With optB88-vdW//r2SCAN+rVV10, we obtain for the reaction LaCp3 → La(C5H5)2* + C5H5* (LaCp3 = tris(cyclopentadienyl)lanthanum) at a full inhibitor layer of butanethiol (bound by BuSH → C4H9S* + ½ H2; 5.6 per nm²) on bare TiN(100) surface (lateral cell area: 1.78 nm²) (remark: not checked against measurements; a surface atom is drawn up, over an unknown barrier; its electronic state is in doubt; the inhibitors move aside, over an unknown barrier; the reference layer relaxed to a lower form; the top may be a constrained point on the way into the layer) a TS energy relative to separated reactants of 8.04 eV and an inhibitor-induced shift in transition-state energy (inhibited minus uninhibited surface, each at its best site) of 8.87 eV. With transition-state theory on optB88-vdW//r2SCAN+rVV10, we obtain for the reaction MoF6 → MoF5* + F* on H-covered Ru(0001) (1 ML, fcc sites) (A = 1.01 nm², P = 10 Pa) (remark: r2SCAN+rVV10 missed its lab check on sticking probabilities; a structure isn't fully relaxed; another reaction may be faster; the saddle may be that of another motion) an Arrhenius activation energy Ea with the adsorbed state as initial state, T = 250 °C of 1.66 eV, a log10 of the rate constant from the adsorbed state in s⁻¹ at 250 °C of -2.7 and a log10 of the forward rate per site in s⁻¹ at 250 °C, ignoring the reverse reaction of -8.6. Calculations on the reaction O-H* + Hf(NMe2)4 → O-Hf(NMe2)3* + HNMe2 (Hf(NMe2)4 = tetrakis(dimethylamido)hafnium) at a full inhibitor layer of bis(dimethylamino)dimethylsilane (bound by SiMe2(NMe2)2 + H* → SiC4H12N* + C2H7N; 1.8 per nm²) on amorphous Al2O3 film surface with an areal OH density of 7.2/nm² (lateral cell area: 1.11 nm²) with HSE06-D3(BJ)//r2SCAN+rVV10 (remark: not checked against measurements; one patch of a glass that a learned potential made; the slab has a lower form; the top may be a constrained point on the way into the layer) yield a TS energy relative to separated reactants of -0.28 eV. Calculations on the reaction HfCl4 → HfCl4* (between the inhibitors) at a full inhibitor layer of butylphosphonic acid (bound by BuPO3H2 → PC4H10O3* + H*; 2.8 per nm²) on native cobalt oxide, modelled as wurtzite CoO(0001) with 5.7 bridging OH/nm² (lateral cell area: 1.40 nm²) with r2SCAN+rVV10 (remark: not checked against measurements) yield a reaction energy with the products still adsorbed, referenced to the separated reactants of -2.17 eV. With transition-state theory on rev-vdW-DF2//r2SCAN+rVV10, we obtain for the reaction Ta(NtBu)(NMe2)3 → C10H26N4Ta* + H* (by C-H scission; Ta(NtBu)(NMe2)3 = (tert-butylimido)tris(dimethylamido)tantalum) at a full inhibitor layer of butanethiol (bound by BuSH → C4H9S* + ½ H2; 6.1 per nm²) on bare Cu(111) (1.48 nm² cell, gas at 10 Pa) (remark: not checked against measurements; a surface atom is drawn up, over an unknown barrier; from a constrained structure, not a true saddle; the final products' energy is unknown; with estimated vibrations) a log10 of the net rate per site in s⁻¹ at 150 °C, for this reaction in the absence of competing ones of -45.7, a log10 of the net rate per site in s⁻¹ at 250 °C, for this reaction in the absence of competing ones of -37.9 and a log10 of the net rate per site in s⁻¹ at 350 °C, for this reaction in the absence of competing ones of -32.6. Calculations on H2O adsorbed on a full inhibitor layer of butylphosphonic acid (bound by BuPO3H2 → PC4H10O3* + H*; 3.8 per nm²) on clean C54-TiSi2(001) (lateral cell area: 1.57 nm²) with r2SCAN+rVV10 (remark: includes a rearrangement of the surface; the slab has a lower form) yield a μ_cell(after adsorption) − μ_cell(before adsorption), positive for the positive end outward of 0.19 e Å, a ΔΦ_ads of -0.22 eV, a ZPE correction to E_ads of 0.13 eV and a molar entropy of adsorption (harmonic) at 250 °C and 1 bar of -158 J/(mol K). With r2SCAN+rVV10, we obtain for the reaction Ru(tmm)(CO)3 → C7H5O3Ru* + H* (by C-H scission; Ru(tmm)(CO)3 = tricarbonyl(trimethylenemethane)ruthenium) on bare Rh(111) (0.99 nm² cell) (remark: not checked against measurements; other bonds change too; r2SCAN+rVV10's magnetism here may be an artefact) an E(adsorbed products) − E(separated reactants), with the surface annealed of -4.17 eV. Calculations on the reaction HfCl4 → HfCl3* + Cl* at a full inhibitor layer of 1,2,4-triazole (bound by triazole + OH* → C2H2N3* + H2O; 4.2 per nm²), less one molecule per cell, on amorphous HfO2 film surface with an areal OH density of 6.7/nm² (lateral cell area: 1.19 nm²) with rev-vdW-DF2//r2SCAN+rVV10 (remark: not checked against measurements; an unconfirmed saddle; one patch of a glass that a learned potential made) yield a TS energy relative to separated reactants of -0.17 eV, an activation barrier relative to the adsorbed state of 1.07 eV and an inhibitor-induced shift in transition-state energy (inhibited minus uninhibited surface, each at its best site) of 1.59 eV. With transition-state theory on optB88-vdW//r2SCAN+rVV10 (no better than guessing on published processes), we obtain for the initial uptake of Si3H8 with no inhibitor on Si0.5Ge0.5(100)-(2×1), with one Cl on each dimer atom versus amorphous SiO2 with 4.1 OH per nm² (precursor at 10 Pa) (remark: r2SCAN+rVV10 missed its lab check on sticking probabilities; first steps on ideal surfaces, not a film's selectivity; one patch of a glass that a learned potential made; the limits are for a further step that takes 1 s or no time; the slab has a lower form; this approach missed its lab check on selectivity; uptake on Cl-terminated SiGe may be too low) a lower bound on log10 of the ratio of the uptake rate on Cl-terminated SiGe to that on SiO2 at 400 °C of -5.2, a lower bound on log10 of the ratio of the uptake rate on Cl-terminated SiGe to that on SiO2 at 500 °C of -4.5, a lower bound on log10 of the ratio of the uptake rate on Cl-terminated SiGe to that on SiO2 at 600 °C of -4.0, an upper bound on log10 of the uptake rate ratio of Cl-terminated SiGe to SiO2 at 400 °C of -1.9, an upper bound on log10 of the uptake rate ratio of Cl-terminated SiGe to SiO2 at 500 °C of -1.6 and an upper bound on log10 of the uptake rate ratio of Cl-terminated SiGe to SiO2 at 600 °C of -1.4. Calculations on the reaction Mo(CO)6 → Mo(CO)5* + CO* at a full inhibitor layer of butanethiol (bound by BuSH → C4H9S* + ½ H2; 5.9 per nm²) on pristine Mo(110) (A = 1.54 nm², P = 10 Pa) with transition-state theory on rev-vdW-DF2//r2SCAN+rVV10 (remark: not checked against measurements; a higher saddle may lie on the way; from a constrained structure, not a true saddle; the inhibitors move aside, over an unknown barrier; the top is only an upper limit; the top may be a constrained point on the way into the layer; with estimated vibrations) yield an Arrhenius activation energy Ea with the adsorbed state as initial state, T = 250 °C of 1.95 eV, a log10 of the rate constant from the adsorbed state in s⁻¹ at 250 °C of -8.4 and a log10 of the reaction probability per impingement at T = 250 °C of -22.9. With r2SCAN+rVV10, we obtain for the reaction O-H* + HfCl4 → O-HfCl3* + HCl at a full inhibitor layer of benzoic acid (bound by PhCOOH + OH* → C7H5O2* + H2O; 3.4 per nm²) on amorphous SiO2 film surface with an areal OH density of 4.1/nm² (lateral cell area: 1.45 nm²) (remark: one patch of a glass that a learned potential made; the slab has a lower form) a transition-state H–Cl distance (reacting atoms) of 1.33 Å, a transition-state Hf–O distance (reacting atoms) of 2.06 Å, a transition-state O–H distance (reacting atoms) of 1.66 Å and a transition-state Hf–Cl distance (reacting atoms) of 2.68 Å. Calculations on the reaction Mo(NMe2)3* + H2 → MoH(NMe2)2* + HNMe2 on a-TiO2 (4.1 OH/nm²) after the reaction O-H* + Mo(NMe2)4 → O-Mo(NMe2)3* + HNMe2 (lateral cell area: 1.46 nm²) with optB88-vdW//r2SCAN+rVV10 (remark: not checked against measurements; one patch of a glass that a learned potential made; the precursor's own reaction is doubtful) yield a reaction energy with the products still adsorbed, referenced to the separated reactants of 0.03 eV and a ΔE, separated reactants → separated products, annealed surface of 1.08 eV. With r2SCAN+rVV10, we obtain for the reaction MoOF4 → MoF4* + O* at a full inhibitor layer of butanethiol (bound by BuSH → C4H9S* + ½ H2; 6.1 per nm²), less one molecule per cell, on pristine W(110) (lateral cell area: 1.48 nm²) (remark: not checked against measurements; the reference layer relaxed to a lower form; the top may be a constrained point on the way into the layer) a TS energy relative to separated reactants of -1.58 eV and an inhibitor-induced shift in transition-state energy (inhibited minus uninhibited surface, each at its best site) of 2.69 eV. With optB88-vdW//r2SCAN+rVV10, we obtain for the reaction Ru(tmm)(CO)3 → Ru(tmm)(CO)2* + CO (Ru(tmm)(CO)3 = tricarbonyl(trimethylenemethane)ruthenium) at a full inhibitor layer of butylphosphonic acid (bound by BuPO3H2 + OH* → PC4H10O3* + H2O; 3.8 per nm²) on disordered RuO2 layer on Ru(0001), with 3.8 OH per nm² (a model of ruthenium's native oxide) (1.57 nm² cell) (remark: not checked against measurements; from a constrained structure, not a true saddle; its electronic state is in doubt; one patch of a glass that a learned potential made) a TS energy relative to separated reactants of 3.39 eV, an activation barrier relative to the adsorbed state of 4.26 eV and an inhibitor-induced shift in transition-state energy (inhibited minus uninhibited surface, each at its best site) of 3.09 eV. With rev-vdW-DF2//r2SCAN+rVV10, we obtain for the reaction Si-H* + HfCp(NMe2)3 → Si-NMe2* + HfH(C5H5)(NMe2)2 (HfCp(NMe2)3 = (cyclopentadienyl)tris(dimethylamido)hafnium) on Si0.5Ge0.5(100)-(2×1), with one H on each dimer atom (1.22 nm² cell) (remark: not checked against measurements; one random arrangement of the alloy) a reaction energy with the products still adsorbed, referenced to the separated reactants of -0.20 eV, a reaction energy between isolated reactants and isolated products of 0.29 eV and a desorption energy E_des of the gas-phase product of 0.49 eV. With optB88-vdW//r2SCAN+rVV10, we obtain for the reaction HfCl4 → HfCl3* + Cl* at a full inhibitor layer of butanethiol (bound by BuSH → C4H9S* + H*; 3.6 per nm²), less one molecule per cell, on clean CoSi2(111) whose top three atomic planes are Si, Co and Si, in that order (lateral cell area: 1.10 nm²) (remark: not checked against measurements) a reaction energy with the products still adsorbed, referenced to the separated reactants of -0.81 eV. With RPBE//r2SCAN+rVV10, we obtain for the reaction MoF6 → MoF4* + F* + F* (in which further bonds part too) on bare WC(0001), W-terminated (lateral cell area: 0.88 nm²) (remark: not checked against measurements; other bonds change too) an E(adsorbed products) − E(separated reactants), with the surface annealed of -3.24 eV. With transition-state theory on r2SCAN+rVV10, we obtain for bis(ethylcyclopentadienyl)ruthenium adsorbed on a full inhibitor layer of octylphosphonic acid (bound by OctPO3H2 + NH2* → PC8H18O3* + NH3; 4.3 per nm²) on amorphous Si3N4 with 4.3 NH2 and 4.3 NH per nm² (1.16 nm² cell) (remark: not checked against measurements; one patch of a glass that a learned potential made; the slab has a lower form; with estimated vibrations) a base-10 logarithm of the rate constant for desorption of the intact molecule in s⁻¹ at 150 °C of 12.2. With rev-vdW-DF2//r2SCAN+rVV10, we obtain for the reaction MoOCl4* + H2 → MoHOCl3* + HCl on amorphous MoO3 with 4.1 OH per nm² (a model of molybdenum's native oxide), carrying the product of O-H* + MoCl5 → O-MoCl4* + HCl (with that O pulled off the surface) (lateral cell area: 1.46 nm²) (remark: not checked against measurements; one patch of a glass that a learned potential made; the precursor's own reaction is doubtful) a reaction energy between isolated reactants and isolated products of 0.82 eV. With HSE06-D3(BJ)//r2SCAN+rVV10, we obtain for the reaction O-[C6H11]* + HfCl4 → O-HfCl3* + [C6H11]Cl at a full inhibitor layer of 3-hexyne (bound by hexyne + H* → C6H11*; 2.8 per nm²) on Cu2O(100) with 5.6 bridging OH/nm² (model of native copper oxide) (lateral cell area: 1.43 nm²) (remark: not checked against measurements; a higher saddle may lie on the way; an unconfirmed saddle) a TS energy relative to separated reactants of 2.14 eV and an activation barrier relative to the adsorbed state of 3.53 eV. With transition-state theory on optB88-vdW//r2SCAN+rVV10, we obtain for the reaction Hf(MeCp)2Me(OMe) → Hf(MeCp)2(OMe)* + Me* (Hf(MeCp)2Me(OMe) = methoxo(methyl)bis(methylcyclopentadienyl)hafnium) on bare Pt(111) (1.07 nm² cell, gas at 10 Pa) (remark: r2SCAN+rVV10 missed its lab check on sticking probabilities; a higher saddle may lie on the way; an approximate top, which may be no true saddle; its electronic state is in doubt; the saddle may be that of another motion; with estimated vibrations) an Arrhenius activation energy Ea with the adsorbed state as initial state, T = 250 °C of 0.25 eV, a log10 of the rate constant from the adsorbed state in s⁻¹ at 250 °C of 10.6, a log10 of the backward rate constant (s⁻¹) at 250 °C of -1.8 and a log10 of the reaction probability per impingement at T = 250 °C of 0.0. Calculations on the initial uptake of (benzene)(1,3-cyclohexadiene)ruthenium with no inhibitor on Cu(111) (bare) versus SiOCH, represented by methylated amorphous SiO2 with 2.8 Si–CH3 and 1.4 OH per nm² (precursor supplied at 10 Pa) with transition-state theory on rev-vdW-DF2//r2SCAN+rVV10 (no better than guessing on published processes) (remark: this method missed its lab check on sticking probabilities; first steps on ideal surfaces, not a film's selectivity; one patch of a glass that a learned potential made; the limits are for a further step that takes 1 s or no time; the slab may have a lower form; this approach missed its lab check on selectivity; uptake on Cu(111) may be too high; uptake on SiOCH may be too low) yield a lower bound on log10 of the ratio of uptake rates, Cu(111) to SiOCH, at 150 °C of 4.1, a lower bound on log10 of the ratio of uptake rates, Cu(111) to SiOCH, at 250 °C of 3.7, a lower bound on log10 of the ratio of uptake rates, Cu(111) to SiOCH, at 350 °C of 3.4, an upper bound on log10 of the uptake-rate ratio, Cu(111) to SiOCH, at 150 °C of 7.5, an upper bound on log10 of the uptake-rate ratio, Cu(111) to SiOCH, at 250 °C of 8.9 and an upper bound on log10 of the uptake-rate ratio, Cu(111) to SiOCH, at 350 °C of 9.9. Calculations on tetrakis(dimethylamido)hafnium adsorbed on a full inhibitor layer of ethanol (bound by EtOH → C2H5O* + ½ H2; 7.8 per nm²) on bare TaN(100) (cubic, distorted) (A = 1.54 nm², P = 10 Pa) with transition-state theory on r2SCAN+rVV10 (remark: not checked against measurements; its electronic state is in doubt; the ideal slab's distortion is peculiar to this cell; with estimated vibrations) yield a log10 of the equilibrium fractional coverage by the intact molecule at 250 °C, ignoring reactions of -10.5. With transition-state theory on HSE06-D3(BJ)//r2SCAN+rVV10, we obtain for the reaction Ru(acac)(CO)2* + H2 → RuH(CO)2* + Hacac on hydroxylated monoclinic ZrO2(-111), with 4.5 bridging OH per nm², carrying the product of Ru(acac)2(CO)2 → Ru(acac)(CO)2* + acac* (A = 1.33 nm², P = 10 Pa) (remark: not checked against measurements; a higher saddle may lie on the way; the precursor's own reaction is doubtful) an Arrhenius activation energy Ea with the adsorbed state as initial state, T = 250 °C of 1.23 eV, a log10 of the rate constant from the adsorbed state in s⁻¹ at 250 °C of -1.5, a log10 of the backward rate constant (s⁻¹) at 250 °C of 12.4 and a log10 of the reaction probability per impingement at T = 250 °C of -14.0.